First-principles data

Crystal	Space group	Case	Method	Remark	Result
oxygen vacancy near the interface of (0001)-oriented GaN with Al2O3	-	Ga-face (0001) GaN/a-Al2O3 interface 1, site 2.7 Å into the Al2O3, bonded to 3 Al	HSE06 hybrid DFT	one site in one model; the carrier is trapped on other atoms nearby	net spin moment, q = +1 1 Bohr magnetons; minimum Al–Al distance across the vacancy (q = +1) 3.01 Å; Hirshfeld spin on the main spin-bearing atom, Ga, q = +1 0.24 Bohr magnetons
dissociative electron ionisation of an isolated SiFI2 molecule giving neutral SiFI, I⁺ and 2 outgoing electrons	-	-	PBE0-D3(BJ)//ωB97X-D3(BJ)	not checked against measurements	thermochemical reaction threshold ΔE(0 K) 11.99 eV
dissociative electron attachment to gas-phase MoHF2 yielding MoHF⁻ + F	-	-	B2GP-PLYP-D3(BJ)//ωB97X-D3(BJ)	not checked against measurements	thermochemical reaction threshold ΔE(0 K) 4.14 eV
process e⁻ + HfF3(NH2) → HfF3⁻ + NH2 (DEA, gas phase)	-	-	ωB97M-V//ωB97X-D3(BJ)	not checked against measurements	thermochemical reaction threshold ΔE(0 K) 3.43 eV
a-InGaZnO (In:Ga:Zn = 1:2:1)	-	O atom (of a hydroxyl; neighbours Ga at 1.92 Å (which has 4 O), Ga at 1.99 Å (5 O); H at 0.981 Å; 0.98 Å from the defect) at interstitial H (charge +1; as a hydroxyl; nearest metals Ga at 2.4 Å, Ga at 2.4 Å, Ga at 2.7 Å, Ga at 2.8 Å and Ga at 3.2 Å)	r²SCAN with a full core hole	such values missed their lab check; a learned potential made the glass; includes a lasting rearrangement of the glass	ΔE_onset (O K-edge XAS, relative to the same atom without the defect) 0.85 eV; shift in the center of gravity of the O K-edge absorption relative to the same atom without the defect 0.76 eV
amorphous In-Ga oxide (In:Ga = 1:2)	-	O atom (bonded to 1 In and 3 Ga; 2.47 Å from the defect) at an O vacancy (charge 0; the missing O was bonded to 1 In and 3 Ga; nearest metals In at 1.8 Å, Ga at 1.9 Å, Ga at 2.3 Å, Ga at 2.3 Å and Ga at 3.2 Å)	r2SCAN meta-GGA	such values missed their lab check; a learned potential made the glass	¹⁷O quadrupolar coupling constant C_Q 2.77 MHz; ηQ 0.37
adsorbed SiI on the Si-terminated (111) surface of C54-phase TiSi2 at a preadsorbed Si coverage of 17.6 atoms nm⁻²	-	1.36 nm² of surface per periodic cell	rev-vdW-DF2	the surface itself rearranges; the layer rearranges into a lower form than its reference; the layer has a lower arrangement that the search missed; the search may have missed a lower arrangement of the layer	shortest bond from adsorbate Si to surface Si 2.35 Å; d(Si–I) in the adsorbate 2.52 Å
a-SiO2 with a free-OH surface coverage of 1.4 groups/nm²	-	etch step (*O)3SiF + HCl(g) → (*O)2SiClF + *OH (HCl breaking the Si-O back bond), at the Si atom initially bonded to one F (1.58 Å) and three O (1.63, 1.63, 1.65 Å), 1.65 Å bond cleaved, 1.45 nm² surface cell	r²SCAN+rVV10	one patch of a glass that a learned potential made; one site of one small amorphous model; the surface is metastable, as it has a lower form	theoretical initial thin-slab band gap including surface states 5.83 eV
Ti-doped tetragonal Hf0.5Zr0.5O2 (P42/nmc) with 6.25% of the cation sites substituted	-	epitaxially strained to the (111) plane of the polar phase at +3% biaxial strain, in its own lowest-energy orientation, single Hf15Zr15Ti2O64 SQS	r²SCAN+rVV10	the tetragonal cell is distorted, and is tetragonal only on average	effective coordination of Ti atoms 5.1; mean bond length of titanium atoms 1.939 Å; effective coordination of Hf atoms 6.3; mean bond length of hafnium atoms 2.114 Å; effective coordination of Zr atoms 6.4; mean bond length of zirconium atoms 2.147 Å
Br substituting for one Al atom at a depth of 4.7 Å in Al-terminated θ-CuAl2(001)	-	-	rev-vdW-DF2	-	z(Br) − z(top atoms of clean surface) -4.54 Å; shift of Br from its lattice site 0.29 Å; closest bromine–aluminum contact distance 2.67 Å; closest bromine–copper contact distance 2.75 Å; Bader charge on Br -0.73 e; largest atomic displacement in the host lattice 0.28 Å
gas-phase dissociation Mg(SMe)2 → Mg(SMe) + SMe	-	-	PBE0-D3(BJ)//ωB97X-D3(BJ)	not checked against measurements	bond cleavage energy at 0 K 3.05 eV
Ag	Fm-3m, No. 225	(111) cleavage with Ge replacing Ag atoms at the fracture plane, Γ_Ge = 3.42 nm⁻² (1 per 4 primitive 2D cells), cell charge q = 0, cleaved between atomic planes spaced by 2.37 Å	r²SCAN+rVV10 on r²SCAN geometries	not checked against measurements	Griffith work of fracture after relaxation (both fracture surfaces together) 2.18 J m-2
addition WO2Cl2(g) + H2O(g) → WO(OH)2Cl2(g)	-	-	transition-state theory with Eckart tunneling on CCSD(T)//ωB97X-D3(BJ)	not checked against measurements; may be far slower at low pressure; its basis overbinds saddles with such heavy atoms, so the barrier is probably too low	decadic logarithm of the reaction rate constant in cm³ per molecule per second at 100 °C in the high-pressure limit -21.3; decadic logarithm of the reaction rate constant in cm³ per molecule per second at 200 °C in the high-pressure limit -19.9; decadic logarithm of the reaction rate constant in cm³ per molecule per second at 300 °C in the high-pressure limit -18.8; decadic logarithm of the reaction rate constant in cm³ per molecule per second at 400 °C in the high-pressure limit -18.0
aqueous conversion of [Cu(C2HO4)(H2O)5]⁺ (octahedral, doublet, ligand bound by 1 carboxyl O, protonated at carboxyl O) to [Cu(C2HO4)(H2O)4]⁺ (square pyramidal, doublet, ligand bound by 1 carboxyl O, protonated at carboxyl O)	-	balanced by liquid water; ligand, in any protonation state: oxalate	r²SCAN-D4/SMD//B3LYP-D4 with no outer waters	not checked against measurements	change in standard Gibbs free energy at 25 °C 2.0 kJ/mol
bare Rh(111)	-	Cl atom (in Cl3Si; bonded to Si) of reacted SiCl4 (split into Cl3Si (on Rh) and Cl (on Rh)), coverage 1.01 per nm²	r²SCAN ΔSCF on r²SCAN+rVV10 geometries	not checked against measurements; other products may be lower	Cl 2p3/2 BE shift (after adding the work function of the surface without adsorbates, reference: Cl attached to Si in SiCl4 vapor) -2.44 eV; ΔBE_initial(Cl 2p3/2) vs. Cl bonded to Si in SiCl4(g), with Φ of the adsorbate-free surface added -0.22 eV; final-state effect on the Cl 2p3/2 core-electron binding energy shift from Cl bonded to Si in gaseous SiCl4, with energy scales aligned by adding the adsorbate-free surface's work function -2.22 eV
polar orthorhombic HfO2 whose cation sites are 3.12% La and 3.12% Sc, with 1.56% of the O sites vacant to compensate	-	0 GPa, Hf30LaScO63 quasirandom supercell, single configuration	DFT (PBEsol)	not checked against measurements	bulk modulus K (VRH) 208 GPa; GH 105 GPa
rock salt AlN with Zn on 16.7% of the cation sites and Si on 16.7% of the cation sites	-	stress-free, one quasi-random Al32Zn8Si8N48 cell	r²SCAN+rVV10	not checked against measurements	cell length a 4.056 Å
InSb	-	Cr-for-In substitution (CrIn)	r²SCAN+rVV10 with HSE06 band edges	a further charge may be stable; this method missed its lab check	only thermodynamically stable charge state 0.00 e
rutile-structured TiO2 with Ti-site Sn substitution (1 in 8 f.u.)	-	commensurately strained (101) thin film on SnO2, film space group P1, in the ideal rutile frame	PBEsol on r²SCAN+rVV10 geometries	this method missed its lab check; for one orientation of the dopants	ε∞ along a 6.16; relative permittivity at optical frequencies for E ∥ b 6.12; c-axis electronic dielectric constant 7.78
surface reaction (CH3)2NNH2_ads → CH3N(CH2)NH2_ads + H_ads on Ir(111) with 11.6 × 10¹⁴ cm⁻² of preadsorbed F	-	1.03 nm² of surface per periodic cell	RPBE//rev-vdW-DF2	-	forward activation barrier from the adsorbed reactant 0.50 eV; ΔΔE_TS (covered − clean, each vs. gas phase) -1.82 eV
gaseous IrCp(thf)	-	name: (cyclopentadienyl)(tetrahydrofuran)iridium	ωB97M-V//ωB97X-D3(BJ)	a ground state's spin is unsure	contribution of iridium 6s atomic orbitals to the molecular orbital holding the excess electron in the dissociated anion 76 %; contribution of carbon 2p atomic orbitals to the molecular orbital holding the excess electron in the dissociated anion 4 %; excess-electron orbital weight outside the occupied shells of the isolated atoms (dissociated anion) 14 %; root-mean-square radius of the orbital occupied by the excess electron in the dissociated anion 2.1 Å
amorphous WO3 with 4.1 OH per nm² (a model of tungsten's native oxide)	-	reaction O-H* + Ru(EtCp)2 → O-Ru(EtCp)* + EtCpH (Ru(EtCp)2 = bis(ethylcyclopentadienyl)ruthenium) at a full inhibitor layer of (dimethylamino)trimethylsilane (bound by SiMe3(NMe2) + H* → SiC3H9* + C2H7N; 2.7 per nm²), less one molecule per cell,, 1.46 nm² cell, gas at 10 Pa	transition-state theory on rev-vdW-DF2//r²SCAN+rVV10	not checked against measurements; no saddle was found; one patch of a glass that a learned potential made; the products lie above the transition state; with estimated vibrations	log10 of the net rate per site in s⁻¹ at 150 °C, ignoring competing reactions -26.7; log10 of the net rate per site in s⁻¹ at 250 °C, ignoring competing reactions -21.9; log10 of the net rate per site in s⁻¹ at 350 °C, ignoring competing reactions -18.6
surface reaction CH2CHC(O)CHCCHC_ads → CHCHC(O)CHCCHC_ads + H_ads on single-crystal Ni(111)	-	-	optB88-vdW//rev-vdW-DF2	not checked against measurements	energy of reaction with all species adsorbed separately 0.17 eV
gas-phase dissociation Ti(NEtMe)2⁺ (rearranged) → Ti(NEtMe)⁺ (rearranged) + NEtMe	-	-	ωB97M-V//ωB97X-D3(BJ)	not checked against measurements	energy of dissociation at 0 K 3.82 eV
interface-adjacent As vacancy in the Al2O3/In0.5Ga0.5As(001) heterostructure with a cation-terminated In0.5Ga0.5As surface	-	in In0.5Ga0.5As, 4.8 Å from Al2O3/In0.5Ga0.5As interface 2, lower cation-terminated In0.5Ga0.5As(001) face, site coordinated by 2 Ga and 2 In	HSE06 hybrid DFT	one site in one model; one charge is only metastable; this method missed its lab check; includes rebonding	total mass-weighted displacement, +1/-1 15.9 amu^½ Å
Mo3Si	Pm-3n, No. 223	off-center H on the Si site	RPBE + defect scattering theory	not checked against measurements	specific residual resistivity (dilute limit) 5.05 μΩ cm per at.%
the reaction HCOO* → CO2* + H* on Cu(111)	-	-	RPBE//rev-vdW-DF2	not checked against measurements	energy of reaction with all species adsorbed separately -0.15 eV
S substituting for Ru at the Σ5 (210)[001] symmetric tilt grain boundary in RuAl with the CsCl structure	-	A = 1.19 nm² per solute	DFT (PBEsol)	not checked against measurements	segregation energy at the most stable site, relative to a substitutional site in bulk RuAl (negative = favorable segregation) -2.08 eV
tricarbonyl(2,3-dimethylbutadiene)ruthenium adsorbed on hydroxylated monoclinic ZrO2(-111), with 4.5 bridging OH per nm²	-	coverage 0.75 per nm², intact	ωB97M-V//r²SCAN+rVV10	not checked against measurements	adsorption energy, negative when adsorption is favourable -1.02 eV
water attack on cluster-modeled SiGe (Si(SiH3)2(OH)-GeH3) with Si-Ge bond rupture in aqueous solution	-	microsolvated by 3 additional waters, in pure water, direct adduct-free channel	B3LYP-D4/C-PCM	this method missed its lab check; ωB97M-V's barriers for Ge and SiGe are far above those from measured etch rates	Gibbs free energy increase at 25 °C between the two points that define the ωB97M-V barrier 76.2 kJ/mol
hydroxylated (0001) surface of α-Al2O3 with OH coverages of 5.1 nm⁻² (terminal) and 5.1 nm⁻² (bridging)	-	-	PBEsol ΔSCF on r²SCAN+rVV10 geometries	its calibration, in a metal, may not carry over	binding energy Eb of the 2p3/2 level of interior aluminum approximately 6 Å deep (with respect to the vacuum level, aligned to one measured peak) 79.46 eV
a regular Al-O bond near the interface of amorphous Al2O3 on amorphous InGaZn4O7	-	1.3 Å into the amorphous Al2O3 from interface 2, total charge 0, reaction: among the atoms of Al-O + HF, a step that breaks Ga-O, In-O, Zn-F, Zn-O, O-Al, O-H, Al-O and Al-O and forms In-O, Zn-O, O-Al, O-H, O-Al, Al-O, Al-F and Al-F	r2SCAN meta-GGA	one path at one site in one model; not checked against measurements	ΔE_rxn 0.41 eV